Formula & Symmetry & System & Theory & Remark & Result & observed \\
\hline
InI & - & film, in (010) orientation,, approximately 12 Å thick, with K on the outermost In sites & DFT-PBEsol & - & ionization energy 3.47 eV & - \\
Y$_{2}$Ca$_{2}$CAs$_{2}$ & No. 187 & - & DFT-PBEsol & without LO-TO splitting & highest Γ-point phonon frequency 414 cm-1 & - \\
B2 PdAl & Pm-3m & (110) surface, 12.9 Å film & DFT-r2SCAN & doubtful: it includes the strain energy of another functional's geometry & surface energy γ 1.29 J/m2 & - \\
wurtzite ZnTe & P63mc & (10-10) surface, 7.4 Å film & PBE+D3(BJ) & - & electron affinity χ 3.03 eV & ZnTe (F-43m): electron affinity = 3.5 eV (approximate value) \\
ordered Sn$_{0.5}$Ge$_{0.5}$O$_{2}$ (010) surface & No. 65 & 6.6-Å-thick slab & DFT-PBE & - & ionization energy 7.67 eV & - \\
TiVNb$_{2}$N$_{4}$ & No. 164 & neutral vanadium vacancy (Vac$_{\mathrm{V}}$), 32-atom cell, μ$_{i}$ = μ$_{i}$(pure element) & DFT-PBEsol & - & formation enthalpy 3.06 eV & - \\
In5P3Sb2 & I-4m2 & (100) surface, 4.3 Å film & DFT-PBEsol & - & electron affinity χ 3.80 eV & - \\
NiTiSi$_{4}$ & No. 123 & - & DFT-r2SCAN & - & density of states within about 0.4 eV of the Fermi energy 0.303 states/eV per atom & - \\